Simulation summary

According to ωB97X-D3(BJ), gaseous CuCl(N2)⁻ (doublet, anion of: chloro(dinitrogen)copper) has a Cu Hirshfeld charge of 0.18 e, a Cl Hirshfeld charge of -0.55 e, a Hirshfeld charge on the dinitrogen ligand of -0.62 e, a Hirshfeld spin on Cu of 0.12, a Hirshfeld spin on Cl of 0.02 and a Hirshfeld spin population on the dinitrogen ligand of 0.86. According to ωB97X-D3(BJ), gaseous Cu(OH)2 (name: dihydroxocopper) has a Cu Hirshfeld charge of 0.60 e, a Hirshfeld charge per hydroxo ligand of -0.30 e, a Hirshfeld spin on Cu of 0.57 and a Hirshfeld Nα − Nβ for each hydroxo ligand of 0.22. According to ωB97X-D3(BJ), gaseous CuCl(py) (name: chloro(pyridine)copper) has a Cu Hirshfeld charge of 0.25 e, a Cl Hirshfeld charge of -0.48 e and a Hirshfeld charge on the pyridine ligand of 0.23 e. According to ωB97X-D3(BJ), gaseous CuCl(CO)⁺ (doublet, cation of: carbonylchlorocopper) has a Cu Hirshfeld charge of 0.63 e, a Cl Hirshfeld charge of 0.14 e, a Hirshfeld charge of the carbonyl ligand of 0.23 e, a Hirshfeld spin on Cu of 0.27, a Hirshfeld spin on Cl of 0.72 and a Hirshfeld spin population on the carbonyl ligand of 0.01. According to ωB97X-D3(BJ), gaseous CuF(vtms)⁻ (doublet, anion of: fluoro(vinyltrimethylsilane)copper) has a Cu Hirshfeld charge of 0.25 e, a F Hirshfeld charge of -0.54 e, a Hirshfeld charge on the vinyltrimethylsilane ligand of -0.71 e, a Hirshfeld spin on Cu of 0.25, a Hirshfeld spin on F of 0.01 and a Hirshfeld spin population on the vinyltrimethylsilane ligand of 0.73. According to ωB97X-D3(BJ), gaseous Cu(C2H4) (name: (ethylene)copper) has a Cu Hirshfeld charge of -0.05 e, a Hirshfeld charge on the C2H4 ligand of 0.05 e, a Hirshfeld spin on Cu of 0.89 and a Hirshfeld spin population on the ethylene ligand of 0.11. At the ωB97X-D3(BJ) level, gaseous CuCp (name: (cyclopentadienyl)copper) shows a Cu Hirshfeld charge of 0.46 e and a Cp ligand charge (Hirshfeld) of -0.46 e. According to ωB97X-D3(BJ), gaseous Cu(OMe)2⁺ (triplet, cation of: dimethoxocopper) (remark: a ground state's spin is unsure) has a Cu Hirshfeld charge of 0.61 e, a q_Hirshfeld per OCH₃ ligand of 0.20 e, a Hirshfeld spin on Cu of 0.26 and a ρ_spin(Hirshfeld) per OMe ligand of 0.87. At the ωB97X-D3(BJ) level, gaseous CuCl(OH)⁻ (singlet, anion of: chloro(hydroxo)copper) shows a Cu Hirshfeld charge of 0.10 e, a Cl Hirshfeld charge of -0.57 e and a Hirshfeld (stockholder) charge of coordinated OH of -0.53 e. According to ωB97X-D3(BJ), gaseous CuCl(thf)⁻ (doublet, in loosely held pieces, anion of: chloro(tetrahydrofuran)copper) has a Cu Hirshfeld charge of -0.33 e, a Cl Hirshfeld charge of -0.51 e, a Hirshfeld spin on Cu of 0.90 and a Hirshfeld spin on Cl of 0.06. At the ωB97X-D3(BJ) level, gaseous CuMe⁻ (doublet, anion of: methylcopper) shows a Cu Hirshfeld charge of -0.48 e, a sum of Hirshfeld atomic charges over the CH3 ligand of -0.51 e, a Hirshfeld spin on Cu of 0.87 and an integrated Hirshfeld spin density on the methyl group of 0.13. At the ωB97X-D3(BJ) level, gaseous Cu(thd)⁺ (doublet, cation of: (2,2,6,6-tetramethyl-3,5-heptanedionato)copper) shows a Cu Hirshfeld charge of 0.83 e, a Hirshfeld charge on the 2,2,6,6-tetramethyl-3,5-heptanedionato ligand of 0.17 e, a Hirshfeld spin on Cu of 0.52 and a Hirshfeld spin population on the 2,2,6,6-tetramethyl-3,5-heptanedionato ligand of 0.48.